r²SCAN+rVV10 run on Pb2GeTeSe2 [P3m1] finished: magnetization M = 0.00 μB/atom
r²SCAN+D4 run on hydrogen bromide [Pnma] finished: magnetization M = 0.00 μB/atom
r²SCAN run on NiGa12O19 [P1] (remark: the magnetic order is undecided) finished: magnetization M = 0.06 μB/atom
r²SCAN run on β-copper(I) chloride finished: magnetization M = 0.00 μB/atom
r²SCAN run on SrCa2O3 [P-3m1] finished: magnetization M = 0.00 μB/atom
HSE run on K2BiTaO6 [Fm-3m] finished: magnetization M = 0.00 μB/atom
r²SCAN run on MgGa12O19 [R-3] finished: magnetization M = 0.00 μB/atom
r²SCAN run on Ni3ZnAl2 [P4/mmm] finished: magnetization M = 0.00 μB/atom
r²SCAN run on MgHf2N3 [P-3m1] finished: magnetization M = 0.00 μB/atom
HSE run on SrLa2Se4 [I-42d] finished: magnetization M = 0.00 μB/atom
r²SCAN run on TlAuS [P42/nmc] finished: magnetization M = 0.00 μB/atom
r²SCAN run on BeGe4O9 [P21/m] finished: magnetization M = 0.00 μB/atom